Simulation summary

NaCl-type GaN with 16.7% Mg and 16.7% Si substitution on the cation sublattice, fully relaxed, single Ga₃₂Mg₈Si₈N₄₈ SQS / r2SCAN+rVV10 (remark: the same calculation in HSE06 missed its lab check) / calculated band-gap energy (counting any defect levels) 1.91 eV
sphalerite-type AlN with Ge occupying 12.5% of the cation sublattice and compensating vacancies occupying 4.17% of it, fully relaxed, single Al₄₀Ge₆N₄₈ SQS / HSE06 on r2SCAN+rVV10 geometries (remark: this method missed its lab check) / calculated band-gap energy (counting any defect levels) 3.06 eV
polar orthorhombic (Pca21) ZrO2 with B on 12.5% of the cation sites and compensating vacancies on 3.12% of the O sites, stress-free, one quasi-random Zr28B4O62 cell / HSE06 on r2SCAN+rVV10 geometries (remark: not checked against measurements; the polar phase is strongly distorted) / calculated band-gap energy (counting any defect levels) 5.23 eV
o-Hf₀.₅Zr₀.₅O₂ (Pbcn), fully relaxed, single Hf₁₆Zr₁₆O₆₄ SQS / LDA / calculated band-gap energy 4.70 eV
Y,Ta co-doped antipolar orthorhombic Pbca HfO₂ with 6.25% Y and 6.25% Ta on the cation sites, fully relaxed, single Hf₂₈Y₂Ta₂O₆₄ SQS / HSE06 on r2SCAN+rVV10 geometries (remark: not checked against measurements) / calculated band-gap energy (counting any defect levels) 5.40 eV
O-deficient antipolar orthorhombic (Pbca) Hf₀.₇₅Zr₀.₂₅O₂ with 3.12% of the O sites vacant, uncompensated, fully relaxed, single Hf₂₄Zr₈O₆₂ SQS / LDA (remark: not checked against measurements) / calculated band-gap energy (counting any defect levels) 1.42 eV
ZrO₂ (Pca2₁) doped with Ge at 6.25% of the cation sublattice, biaxially strained (-2%) (001) film, single Zr₃₀Ge₂O₆₄ SQS, coherent polarization reversal, O-crossing path through Pbcm (cation planes traversed) / HSE06 on r2SCAN+rVV10 geometries / calculated band-gap energy (at the transition state) 5.26 eV
layered hexagonal (held flat) AlN with In on 33.3% of the cation sites, clamped to the wurtzite phase's (0001) plane at -2% biaxial strain, one quasi-random Al32In16N48 cell / HSE06 on r2SCAN+rVV10 geometries (remark: this method missed its lab check) / calculated band-gap energy (counting any defect levels) 2.84 eV